1. ordered Hf₀.₅Zr₀.₅O₂ (space group P1̄), nitrogen-on-oxygen substitution (NO), ordered alloy, Wyckoff 2i, site environment 1 Hf + 2 Zr + 1 O, d_avg = 2.20 Å: DD-RSH-CAM distance from the N atom to its nearest neighbour, Hf (charge 0) 2.11 Å, displacement of the N atom from the lattice site (charge 0) 0.05 Å, distance from the N atom to its nearest neighbour, Zr (charge -1) 2.00 Å, displacement of the N atom from the lattice site (charge -1) 0.02 Å